Simulation summary

| Compound | Symmetry | Theory | Bulk modulus [GPa] |
|---|---|---|---|
| Co2PdSn4 | R-3m | DFT-PBEsol | 121 |